gas-phase dissociation Y(OH)(OEt)2 → Y(OEt)2 + OH / PBE0-D3(BJ)//ωB97X-D3(BJ) (remark: not checked against measurements) / bond strength (BDE, 0 K) 5.04 eV
gas-phase dissociation GaMe2Ph → GaMe2 + Ph / CCSD(T)//ωB97X-D3(BJ) (remark: not checked against measurements) / bond strength (BDE, 0 K) 3.84 eV
gas-phase dissociation LaEt2(OH) → LaEt(OH) + C2H5 / CCSD(T)//ωB97X-D3(BJ) (remark: not checked against measurements) / bond strength (BDE, 0 K) 2.52 eV
gas-phase dissociation ZnCl2(OMe2) → ZnCl(OMe2) + Cl / CCSD(T)//ωB97X-D3(BJ) (remark: not checked against measurements) / bond strength (BDE, 0 K) 4.72 eV
the gas-phase dissociation Co(CO)2(NO)(py) → Co(CO)(NO)(py) + CO, py: pyridine / ωB97M-V//ωB97X-D3(BJ) (remark: not checked against measurements; spin-contaminated) / bond strength (BDE, 0 K) 1.01 eV
the gas-phase dissociation V(OH)(OEt)3 → V(OH)(OEt)2 + OEt / B2GP-PLYP-D3(BJ)//ωB97X-D3(BJ) (remark: not checked against measurements; a structure keeps a stray imaginary mode) / bond strength (BDE, 0 K) 3.70 eV
gas-phase dissociation PMe2(NEtMe) → PMe2 + NEtMe / ωB97M-V//ωB97X-D3(BJ) (remark: not checked against measurements) / bond strength (BDE, 0 K) 2.97 eV
PCl$_{2}$(NiPr$_{2}$) → PCl(NiPr$_{2}$) + Cl (gas phase) / r2SCAN-D4//ωB97X-D3(BJ) (remark: not checked against measurements) / bond strength (BDE, 0 K) 3.45 eV
gas-phase dissociation Hf(NMe2)3(O2CH) → Hf(NMe2)2(O2CH) + NMe2 / ωB97M-V//ωB97X-D3(BJ) (remark: not checked against measurements) / bond strength (BDE, 0 K) 4.22 eV
gas-phase dissociation MnCp(CO)(PF3) → MnCp(CO) + PF3 / r2SCAN-D4//ωB97X-D3(BJ) (remark: not checked against measurements; a ground state's spin is unsure) / bond strength (BDE, 0 K) 1.38 eV
dissociation of gaseous Fe(CO)$_{4}$(PF$_{3}$) into Fe(CO)$_{3}$(PF$_{3}$) and CO / B2GP-PLYP-D3(BJ)//ωB97X-D3(BJ) (remark: not checked against measurements; the double hybrid and the other functionals disagree; a ground state's spin is unsure; spin-contaminated) / bond strength (BDE, 0 K) 3.22 eV
gas-phase dissociation IrCp(CO)(thf) → IrCp(thf) + CO, thf: tetrahydrofuran / ωB97M-V//ωB97X-D3(BJ) (remark: not checked against measurements; far from the other functionals; a ground state's spin is unsure) / bond strength (BDE, 0 K) 2.70 eV